First-principles data

Crystal & System & Functional & ⟨Z*⟩ of Zr [e] & ⟨Z*⟩ of O [e] \\
\hline
tetragonal ZrO$_{2}$ (P42/nmc) & clamped to the polar phase's (101) plane at -3% biaxial strain, in its own lowest orientation & r²SCAN+rVV10 & 5.44 & -2.72 \\